DFT results

At the r2SCAN-D4//rev-vdW-DF2 level, the sublimation 1/3 Ga3(CH4N)3H6(s) → GaCH6N(g) (CH4N has SMILES C[NH-]) (molecular crystal, space group Pna21, 4 formula units per primitive cell) (remark: the same calculation in rev-vdW-DF2 missed its lab check on differences between like compounds) shows an electronic energy change on sublimation (no vibrational terms) of 148.0 kJ/mol and a ΔH_sub(298 K) estimated as ΔE_static − 2RT of 143.1 kJ/mol. According to RPBE//rev-vdW-DF2, an adlayer of OH on Al-terminated RuAl(100) (1.07 nm² cell) (remark: not checked against measurements; at best metastable in rev-vdW-DF2; lies above a mixture of thinner and denser layers in rev-vdW-DF2) has an average formation energy per adsorbed species at 15.8 per square nanometre, relative to H₂O and H₂ in the gas phase of -0.56 eV. According to RPBE, the Σ13 (001) twist grain boundary in fcc Rh (remark: the same calculation in r2SCAN missed its lab check) has an interfacial energy of the grain boundary of 1.086 J/m². According to DFT (LDA), polar orthorhombic (Pca21) ZrO2 with Sn on 6.25% of the cation sites (stress-free, one quasi-random Zr30Sn2O64 cell, uniform polarization reversal through the tetragonal structure) (remark: not checked against measurements) has a polarization reversal barrier of 35.9 meV per formula unit, an energy difference between the reversed and initial states at fixed dopant positions of 0.8 meV per formula unit and a half the switched polarization along c of 54.9 μC/cm². At the r2SCAN-D4/SMD//B3LYP-D4 with no outer waters level, the aqueous conversion of [TiO(C2H3O2)(OH)3(H2O)]²⁻ (distorted octahedral, singlet, ligand bound by 1 carboxyl O) to [TiO(C2H3O2)(OH)3]²⁻ (square pyramidal, singlet, ligand bound by 1 carboxyl O) (balanced by liquid water; ligand, in any protonation state: acetate) (remark: not checked against measurements) shows a ΔG° at 25 °C of -8.9 kJ/mol. At the transition-state theory on optB88-vdW//r2SCAN+rVV10 level, the reaction Ru(EtCp)2 → Ru(EtCp)* + EtCp* (Ru(EtCp)2 = bis(ethylcyclopentadienyl)ruthenium) at a full inhibitor layer of benzenethiol (bound by PhSH → C6H5S* + ½ H2; 5.4 per nm²), less one molecule per cell, on bare Cu(111) (1.48 nm² cell, gas at 10 Pa) (remark: not checked against measurements; a surface atom is drawn up, over an unknown barrier; from a constrained structure, not a true saddle; the final products' energy is unknown; with estimated vibrations) shows a log10(r_net / s⁻¹) per site at 150 °C, competing reactions neglected of -33.0, a log10(r_net / s⁻¹) per site at 250 °C, competing reactions neglected of -26.8 and a log10(r_net / s⁻¹) per site at 350 °C, competing reactions neglected of -22.6. According to a collision-limit estimate on r2SCAN-D4//PBE0-D3(BJ), the gas-phase reaction SbCl2(NH2) → SbCl2 + NH2 (remark: not checked against measurements) has a log10 of the upper limit to the high-pressure-limit rate constant (s⁻¹) at 200 °C of -11.8, a log10 of the upper limit to the high-pressure-limit rate constant (s⁻¹) at 300 °C of -6.7 and a log10 of the upper limit to the high-pressure-limit rate constant (s⁻¹) at 400 °C of -3.1. According to ωB97X-D3(BJ), gaseous CCl2BrI⁻ (doublet, anion of: bromodichloroiodomethane) has a Hirshfeld charge on C of -0.11 e, a Hirshfeld net atomic charge on each chlorine of -0.11 e, a Hirshfeld charge on Br of -0.12 e, a Hirshfeld charge on I of -0.56 e, a Hirshfeld spin population ρ_spin(C) of 0.41 and a Hirshfeld spin population per Cl atom of 0.06. According to transition-state theory on HSE06-D3(BJ)//r2SCAN+rVV10, the reaction O-H* + HfCl4 → O-HfCl3* + HCl on amorphous Al₂O₃ with 7.2 OH per 100 Å² of surface (1.11 nm² cell, gas at 10 Pa) (remark: r2SCAN+rVV10 missed its lab check on sticking probabilities; includes a surface proton's move; one patch of a glass that a learned potential made; other bonds change too; the saddle may be that of another motion; the slab has a lower form) has a log10(r_net / s⁻¹) per site at 150 °C, competing reactions neglected of 3.9, a log10(r_net / s⁻¹) per site at 250 °C, competing reactions neglected of 4.1, a log10(r_net / s⁻¹) per site at 350 °C, competing reactions neglected of 4.1 and a log10(r_net / s⁻¹) per site at 450 °C, competing reactions neglected of 4.0. At the PBE0-D3(BJ) level, the gas-phase reaction CoH(CO)4 → Co(CO)4 + H shows a r(Co-H), leaving ligand, reactant geometry of 1.468 Å, a total WMBO to the leaving ligand of 0.52, a relaxed stretching force constant of the bond being broken of 253 N/m, a Q_Bader(L), L = leaving ligand, reactant geometry of -0.09 e and a vertical electronic dissociation energy (unrelaxed fragments) of 267 kJ/mol. At the rev-vdW-DF2 level, a 3-layer stack of WSi2N4 in AbBcBbA CaAbAaC AbBcBbA stacking (sites lettered from the bottom, anions in capitals) (remark: not checked against measurements) shows a van der Waals gap between the facing atomic planes of layers 1 and 2 from the bottom of 2.997 Å and a van der Waals gap between the facing atomic planes of layers 2 and 3 from the bottom of 2.997 Å. At the LAK on r2SCAN geometries level, an O atom (bonded to 1 In and 2 Zn; 3.26 Å from the defect) at an O vacancy (charge 0; the missing O was bonded to 1 In and 3 Zn; nearest metals Zn at 1.6 Å, Zn at 1.8 Å, In at 1.9 Å, Zn at 2.5 Å and Ga at 3.3 Å) in glassy InGaZnO₄ (remark: such values missed their lab check; a learned potential made the glass) shows an electric quadrupole coupling constant C_Q of the O-17 nucleus of 4.89 MHz.